BaRuTeO₆ (space group P312); r2SCAN meta-GGA; calculated band gap 0.7 eV
Tl₃IrF₇ (space group Cm); HSE06 hybrid DFT; calculated band gap 1.6 eV
Pb2EuI6 (space group R-3m); HSE06 hybrid DFT; calculated band gap 2.2 eV
Pb₄ZnTiNb₂O₁₂ (space group Pm); r2SCAN meta-GGA; calculated band gap 1.7 eV
CaCo₄Sn₄Ge₂ (space group I-42m); r2SCAN meta-GGA; calculated band gap 0.0 eV
Eu₂SAt₂ (space group R-3m); HSE06 hybrid DFT; calculated band gap 1.5 eV
RaLa₂PdO₅ (space group P4/mbm); HSE06 hybrid DFT; calculated band gap 4.2 eV
Ca₆N₂Te₃ (space group R-3c); HSE06 hybrid DFT; calculated band gap 2.9 eV
K₃Mg₂ZnF₉ (space group P-3m1); HSE06 hybrid DFT; calculated band gap 8.5 eV
LiMnNiGe (space group F-43m); r2SCAN meta-GGA; calculated band gap 0.0 eV
C₁₄H₁₁NO₃S (space group P-1); HSE06 hybrid DFT; calculated band gap 3.4 eV
Sr6Mg7H26 (space group C2/m); HSE06 hybrid DFT; calculated band gap 3.9 eV